DFT results

* gold (#225): PBEsol + non-self-consistent spin-orbit coupling on rescaled r²SCAN geometries bulk density of states at the Fermi level 0.300 states/(eV atom)
* initially bare Al(111), after adsorbing 3.6 Br per nm², removal of one surface atom as AlBr3(g), 0.83 nm² cell: RPBE//r²SCAN+rVV10 (remark: not checked against measurements; an upper bound) removal energy (at the easiest site found, with any ligands taken from the surface) 0.50 eV
* CHCH<sub>2</sub>CHC adsorbed on the Ru(0001) surface: rev-vdW-DF2 (remark: this method missed its lab check) formation energy (against CH4(g) and H2(g)) 3.01 eV
* nickel monoaluminide (#221), Hf impurity, chemical potentials bounded by the elemental phases or spontaneous vacancy formation, competing compounds not considered: optB86b-vdW on r²SCAN geometries (remark: the same calculation in r2SCAN missed its lab check; this route is in doubt) equilibrium activation energy of diffusion by Ni vacancies, from its most stable site (Ni-rich) 6.50 eV, equilibrium activation energy of diffusion by Al vacancies, from its most stable site (Ni-rich) 2.35 eV, equilibrium activation energy of diffusion by Ni vacancies, from its most stable site (Al-rich) 3.31 eV, equilibrium activation energy of diffusion by Al vacancies, from its most stable site (Al-rich) 3.41 eV
* single gas-phase pair of neutral Ni and Hg atoms, lowest-energy state found, with respect to the isolated atoms: scalar-relativistic CCSD(T) (remark: not checked against measurements; less sure, as one determinant describes the pair poorly) interaction energy (1.8 Å apart) 5.173 eV
* gas-phase dissociation Zn(vinyl)2 → Zn(vinyl) + C2H3: B2GP-PLYP-D3(BJ)//ωB97X-D3(BJ) (remark: not checked against measurements) bond dissociation energy at 0 K 3.51 eV
* otherwise H-terminated Si(001)-2×1, band of the antisymmetric Si-H stretch of SiH3 bonded to Ge (2 modes per cell) at the reacting site after the step Si2H6(g) → SiH3* + SiH3* (at neighbouring atoms of two dimers in one row (bare Si and bare Ge)), 2.4 nm² surface cell: rev-vdW-DF2 (remark: not checked against measurements; the product may have lower forms) infrared intensity (per cell, field normal to the surface) 4.9 km/mol
* β-Si<sub>3</sub>N<sub>4</sub>(0001) with mixed OH/NH termination (6.0 and 6.0 groups per nm², respectively), reaction O-H* + Hf(OtBu)4 → O-Hf(OtBu)3* + tBuOH (Hf(OtBu)4 = tetrakis(tert-butoxo)hafnium), in-plane cell area 1.50 nm², pressure of the gas 10 Pa: transition-state theory on optB88-vdW//r²SCAN+rVV10 (remark: r2SCAN+rVV10 missed its lab check on sticking probabilities; the slab has a lower form) log10 of the net rate per site in s⁻¹, ignoring competing reactions (150 °C) 3.8, log10 of the net rate per site in s⁻¹, ignoring competing reactions (250 °C) 2.1, log10 of the net rate per site in s⁻¹, ignoring competing reactions (350 °C) 0.7, log10 of the net rate per site in s⁻¹, ignoring competing reactions (450 °C) -0.3
* (Mg, Ta)-codoped w-AlN with Mg on 25% and Ta on 12.5% of cation sites, zero stress, single Al<sub>30</sub>Mg<sub>12</sub>Ta<sub>6</sub>N<sub>48</sub> SQS, monodomain state: LDA (remark: not checked against measurements) elastic constant C11 301 GPa, elastic constant C12 134 GPa, elastic constant C13 118 GPa, elastic constant C33 216 GPa, elastic constant C44 90 GPa
* rutile-phase TiO<sub>2</sub> containing 1 Be in place of Ti and 1 vacant O site per 8 formula units, most favorable arrangement found, P1 symmetry, no external stress: HSE06 on r²SCAN+rVV10 geometries (remark: not checked against measurements) calculated band gap 3.96 eV
* polar Pca2₁ orthorhombic HfO<sub>2</sub>, (101) film, -3% epitaxial strain: GGA-PBEsol (remark: not checked against measurements) lattice constant a 5.230 Å, lattice constant b 4.867 Å, lattice constant c 5.035 Å
* gas-phase reaction GaMe2(SH) → GaMe2 + SH: ωB97M(2)//PBE0-D3(BJ) (remark: not checked against measurements) bond dissociation enthalpy at 298 K 377.1 kJ/mol
* gas-phase DEA channel Sr(OH)<sub>2</sub> + e⁻ → Sr(OH)⁻ + OH: B2GP-PLYP-D3(BJ)//ωB97X-D3(BJ) (remark: not checked against measurements) thermochemical threshold energy at 0 K 3.67 eV
* SiH2(NMe2)2 adsorbed on bare anatase TiO2(101), coverage 0.86 per nm², intact: r²SCAN+rVV10 (remark: not checked against measurements; partly dissociated, with a bond stretched by over 18%) adsorption energy (negative if bound) -1.63 eV
* added chlorine atom in amorphous Ti<sub>42</sub>Si<sub>8</sub>N<sub>50</sub>, average over simulation cells: r²SCAN (remark: not checked against measurements; a most stable site has a host atom moved to another place, and a lower one may have been missed; the glass itself settled at a site, which makes this unsure; a site's energy may be too low, if the glass itself settled; a learned potential made the glass) zero-point correction to the solution energy at the most stable site (from Cl2 gas) 0.03 eV
* clean Ni(100) surface after uptake of 16.7 S atoms/nm², removal of one surface atom as Ni(g), 0.96 nm² supercell: rev-vdW-DF2//r²SCAN+rVV10 (remark: not checked against measurements; a rebuilt layer, which a real surface needn't reach; an upper bound; its electronic state is in doubt) removal energy (at the easiest site found, with any ligands taken from the surface) 4.75 eV
* wurtzite-type Zn<sub>0.67</sub>Mg<sub>0.33</sub>O substituted with sodium on 4.17% of the cation sites and compensating oxygen vacancies on 2.08% of the oxygen sites, zero stress, single Zn<sub>30</sub>Mg<sub>16</sub>Na<sub>2</sub>O<sub>47</sub> SQS, monodomain state: r²SCAN+rVV10 clamped-ion piezoelectric constant e33 -0.41 C/m², internal-strain part of the piezoelectric constant e33 1.95 C/m², clamped-ion elastic constant C33 275 GPa
* TaPt<sub>2</sub> (#63), structure relaxed with r2SCAN, axes chosen so that a > b > c: LAK + Boltzmann transport with a constant mean free path (remark: not checked against measurements) transverse orbital magnetoresistance Δρ/ρ (averaged over three axes, with field times mean free path at 100 T nm) 0.51 %, transverse orbital magnetoresistance Δρ/ρ (averaged over three axes, with field times mean free path at 1000 T nm) 25 %, longitudinal orbital magnetoresistance Δρ/ρ (averaged over three axes, with field times mean free path at 100 T nm) 0.26 %, longitudinal orbital magnetoresistance Δρ/ρ (averaged over three axes, with field times mean free path at 1000 T nm) 8.5 %
* AlB2-type ZrB2 (P6/mmm): rev-vdW-DF2 (remark: not checked against measurements) formation energy -1.04 eV/atom [experimental value: formation enthalpy = -78 kcal/mol (C32, 298 K)]
* gas-phase ligand exchange between TaF<sub>5</sub> and SiH<sub>2</sub>I<sub>2</sub> to form TaF<sub>4</sub>I and SiH<sub>2</sub>FI: ωB97M-V//ωB97X-D3(BJ) (remark: not checked against measurements) activation enthalpy at 298 K (from separated reactants, singlet path) 38.4 kJ/mol
* third transition state in the aqueous cleavage of the Si-O bond of Si(OH)3-OB(OH)2 (a cluster model of borosilicate glass) by HF2⁻, 3 further explicit waters, etchant at 1 mol/L, associative path; at this point: Si-O breaks: B3LYP-D4/C-PCM Si-O distance (bond to the leaving group) 2.247 Å, magnitude of the imaginary frequency 121 cm-1
* freestanding (101)-oriented Hf<sub>0.5</sub>Zr<sub>0.5</sub>O<sub>2</sub> thin film 8 cation layers thick, cut from the ferroelectric orthorhombic Pca2_1 phase, polar axis c, Hf and Zr in alternate planes, at -1.5% biaxial strain, bare, faces named by its polarization as cut: one-shot HSE06 on r²SCAN+rVV10 orbitals and geometries (remark: not checked against measurements) energy of the equally strained crystal that it was cut from relative to the bulk monoclinic (P21/c) phase without strain 84.8 meV per cation
* α-cristobalite SiO2(101) with 4.9 single silanols per nm², Hf atom (in C8H21HfN2O2; bonded to O and 2 N, and to 2 O of the surface) of the adsorbed product of the step O-Hf(NEtMe)3* + glycol → O-Hf(NEtMe)2(OCH2CH2OH)* + HNEtMe (earlier: Hf(NEtMe)4 binds at O-H and loses NEtMe as HNEtMe), coverage 0.61 per nm²: r²SCAN ΔSCF on r²SCAN+rVV10 geometries (remark: its lab check passed, but had no case like this; its calibration, in a metal, may not carry over; the product may have lower forms; less sure for a transition metal in a compound) core-level Hf 4f7/2 binding energy (from the vacuum level of the adsorbate-free surface, calibrated to one measured line) 21.39 eV
* gallium nitride, bromine at the nitrogen position (Br<sub>N</sub>): HSE (remark: a further charge may be stable) highest stable charge 2 e, lowest stable charge 0.00 e